DFT results

compound, theory, remark, shortest distance to an Ti atom at the transition state of the lowest-barrier hop [angstrom], "perpendicular height at the transition state for the most favourable hop, referenced to the clean surface's highest atom [angstrom]", Hirshfeld spin moment (absolute value) of the diffusing adatom at the top of the lowest hopping barrier [μ_B]
a single Hf adatom on Ti(0001), GGA-PBEsol, the program warned about an electronic state, 2.43, 1.90, 0.10